Computed values

an isolated pair of neutral C and P atoms (lowest electronic state found, relative to the separate atoms) was studied in scalar-relativistic LDA (remark: not checked against measurements), where its E<sub>int</sub> at R = 0.7 Å equals 93.46 eV, its E<sub>int</sub> at R = 0.8 Å equals 59.38 eV, its E<sub>int</sub> at R = 0.9 Å equals 34.32 eV, its E<sub>int</sub> at R = 1 Å equals 17.21 eV, its E<sub>int</sub> at R = 1.1 Å equals 6.274 eV and its E<sub>int</sub> at R = 1.2 Å equals -0.332 eV.
Within scalar-relativistic ωB97M-V, the isolated neutral K–Fe diatomic system (pair energy minus the sum of the isolated-atom energies, lowest state found) (remark: not checked against measurements) is found to have an E<sub>int</sub> at R = 1.1 Å of 43.75 eV, an E<sub>int</sub> at R = 1.2 Å of 28.58 eV, an E<sub>int</sub> at R = 1.3 Å of 18.72 eV, an E<sub>int</sub> at R = 1.4 Å of 12.39 eV, an E<sub>int</sub> at R = 1.5 Å of 8.419 eV and an E<sub>int</sub> at R = 1.6 Å of 5.908 eV.